one Ta atom on free-standing monolayer 1H-WS2 with two S vacancies, one in each face and as close as they can be (where it lands) was studied in r2SCAN+rVV10 (remark: this method missed its lab check), where its magnitude of z relative to the sheet midplane equals 1.79 Å.

Within r2SCAN+rVV10, single Cd atom on freestanding graphene with a divacancy whose 4 edge carbons each bind a single H (at its landing site) (remark: this method missed its lab check) is found to have a magnitude of z relative to the sheet midplane of 3.31 Å.

Within r2SCAN+rVV10, a single Mn adatom on free-standing pristine monolayer h-BN under 4% biaxial tensile strain (at its landing site) (remark: this method missed its lab check) is found to have a magnitude of z relative to the sheet midplane of 3.43 Å.

Within r2SCAN+rVV10, single K atom on unsupported graphene with a six-carbon pore, one hexagon in size, whose 6 pore-edge atoms are substituted by N (at its landing site) (remark: this method missed its lab check) is found to have a magnitude of z relative to the sheet midplane of 0.00 Å.

Within r2SCAN+rVV10, one Rh atom on free-standing graphene with a divacancy whose 4 rim atoms are replaced by N and O in turn (at the transition state for passing through) is found to have a magnitude of z relative to the sheet midplane of 0.85 Å, a Bader partial charge of rhodium of 0.73 e, a r_min(Rh–N) of 2.04 Å, a r_min(Rh–O) of 2.14 Å and a sheet deformation energy of 0.52 eV.

Within rev-vdW-DF2, one bismuth atom on an unsupported, defect-free monolayer of 1H-TaS2 (at its landing site) (remark: the same calculation in r2SCAN+rVV10 missed its lab check) is found to have a magnitude of z relative to the sheet midplane of 3.14 Å.

one hafnium atom on an unsupported, defect-free monolayer of 1H-MoS2 (at its landing site) was studied in r2SCAN+rVV10 (remark: this method missed its lab check), where its magnitude of z relative to the sheet midplane equals 3.15 Å.

Within r2SCAN+rVV10, one Rh atom on free-standing pristine monolayer h-BN, at 2% biaxial tension (where it lands) (remark: this method missed its lab check) is found to have a magnitude of z relative to the sheet midplane of 1.93 Å.

Bi (single atom) / pristine free-standing graphene (transition state for permeation through the layer) was studied in r2SCAN+rVV10, where its magnitude of z relative to the sheet midplane equals 0.00 Å, its Bader partial charge of bismuth equals 1.29 e, its r_min(Bi–C) equals 2.10 Å and its sheet deformation energy equals 15.35 eV.

Within r2SCAN+rVV10, a single Pt atom on unsupported pristine trigonal-prismatic (1H) monolayer MoS2 at 4% equibiaxial tensile strain (at its landing site) (remark: this method missed its lab check) is found to have a magnitude of z relative to the sheet midplane of 2.64 Å.

single Pd atom on free-standing ML 1T-PtSe2 with a top-bottom Se vacancy pair at the shortest possible separation (at its landing site) was studied in r2SCAN+rVV10 (remark: this method missed its lab check), where its magnitude of z relative to the sheet midplane equals 1.45 Å.

single Al atom on freestanding monolayer h-BN with a tetravacancy (one B and its three nearest neighbours missing) (transition state for permeation through the layer) was studied in r2SCAN+rVV10, where its magnitude of z relative to the sheet midplane equals 0.26 Å, its Bader partial charge of aluminum equals 1.58 e, its site-projected moment of Al (Hirshfeld scheme) equals 0.17 μB, its spin moment of the whole cell (N↑ − N↓) equals 1 μB, its r_min(Al–B) equals 2.29 Å and its sheet deformation energy equals 2.81 eV.

Hf (single atom) / pristine free-standing graphene (at its landing site) was studied in r2SCAN+rVV10 (remark: this method missed its lab check), where its magnitude of z relative to the sheet midplane equals 2.01 Å.

In adatom on free-standing graphene with a divacancy (transition state for permeation through the layer) was studied in r2SCAN+rVV10, where its magnitude of z relative to the sheet midplane equals 1.51 Å, its Bader partial charge of indium equals 0.78 e, its site-projected moment of In (Hirshfeld scheme) equals 0.27 μB, its spin moment of the whole cell (N↑ − N↓) equals 1 μB, its r_min(In–C) equals 2.34 Å and its sheet deformation energy equals 1.89 eV.

one Mo atom on free-standing pristine monolayer 1H-WSe2, at 4% biaxial tension (where it lands) was studied in r2SCAN+rVV10 (remark: this method missed its lab check), where its magnitude of z relative to the sheet midplane equals 3.00 Å.

one Pd atom on free-standing graphene with a single C vacancy, at 2% biaxial tension (at the transition state for passing through) was studied in r2SCAN+rVV10, where its magnitude of z relative to the sheet midplane equals 0.02 Å, its Bader partial charge of palladium equals 0.33 e, its site-projected moment of Pd (Hirshfeld scheme) equals 0.00 μB, its spin moment of the whole cell (N↑ − N↓) equals 0 μB, its r_min(Pd–C) equals 1.80 Å and its sheet deformation energy equals 1.39 eV.

Within r2SCAN+rVV10, single Pt atom on free-standing ML 1H-MoSe2 with one empty Se column (transition state for permeation through the layer) (remark: the top is a crossing of two electronic states) is found to have a magnitude of z relative to the sheet midplane of 0.43 Å, a Bader partial charge of platinum of -0.81 e, a r_min(Pt–Mo) of 2.35 Å and a sheet deformation energy of 3.31 eV.

Within r2SCAN+rVV10, Ag adatom on free-standing 1H-MoSe2 monolayer with a Mo monovacancy (at its landing site) (remark: this method missed its lab check) is found to have a magnitude of z relative to the sheet midplane of 0.04 Å.

Within r2SCAN+rVV10, one Ti atom on free-standing pristine monolayer 1T-TiS2 (at the transition state for passing through) is found to have a magnitude of z relative to the sheet midplane of 0.59 Å, a Bader partial charge of titanium of 1.54 e, a site-projected moment of Ti (Hirshfeld scheme) of 0.02 μB, a spin moment of the whole cell (N↑ − N↓) of 1.97 μB, a r_min(Ti–S) of 2.29 Å and a d_min(Ti-Ti) of 2.52 Å.

Within r2SCAN+rVV10, one Cd atom on free-standing pristine monolayer 1H-WS2 (at the transition state for passing through) is found to have a magnitude of z relative to the sheet midplane of 0.00 Å, a Bader partial charge of cadmium of 0.47 e, a site-projected moment of Cd (Hirshfeld scheme) of 0.00 μB, a spin moment of the whole cell (N↑ − N↓) of 0 μB, a r_min(Cd–S) of 2.40 Å and a r_min(Cd–W) of 2.46 Å.

a single Ag atom on free-standing graphene with an N-doped divacancy (4 rim C atoms replaced by N) (transition state for permeation through the layer) was studied in r2SCAN+rVV10, where its magnitude of z relative to the sheet midplane equals 0.92 Å, its Bader partial charge of silver equals 0.76 e, its site-projected moment of Ag (Hirshfeld scheme) equals 0.20 μB, its spin moment of the whole cell (N↑ − N↓) equals 1 μB, its r_min(Ag–N) equals 2.12 Å and its sheet deformation energy equals 0.55 eV.

Within r2SCAN+rVV10, single V atom on freestanding pristine monolayer GaSe (at the lowest-energy site) is found to have a magnitude of z relative to the sheet midplane of 0.00 Å, a Bader partial charge of vanadium of 0.68 e, a site-projected moment of V (Hirshfeld scheme) of 2.98 μB, a spin moment of the whole cell (N↑ − N↓) of 5 μB, a r_min(V–Se) of 2.52 Å and a r_min(V–Ga) of 2.60 Å.

Within r2SCAN+rVV10, a single Na adatom on free-standing pristine monolayer h-BN under 6% biaxial tensile strain (transition state for permeation through the layer) is found to have a magnitude of z relative to the sheet midplane of 0.13 Å, a Bader partial charge of sodium of 0.82 e, a site-projected moment of Na (Hirshfeld scheme) of 0.11 μB, a spin moment of the whole cell (N↑ − N↓) of 1 μB, a r_min(Na–N) of 2.04 Å and a r_min(Na–B) of 2.19 Å.

Within r2SCAN+rVV10, free-standing monolayer 1H-MoS2 with one Re_Mo substitutional defect and one adsorbed Ir atom (at its landing site) (remark: this method missed its lab check) is found to have a magnitude of z relative to the sheet midplane of 2.60 Å.